[r2SCAN+rVV10] clean stepped Si(001)-2×1 with rebonded SB steps, reaction H2O(g) → OH* + H* (dissociative adsorption) at two neighbouring rebonded atoms at a step's foot (bare Si and bare Si), lateral cell area of 4.73 nm² (remark: a structure isn't fully relaxed; the steps were kept buckled, though a level form with spins is lower in some methods): difference in zero-point energy between the product and the separated reactants (product minus reactants) = 0.03 eV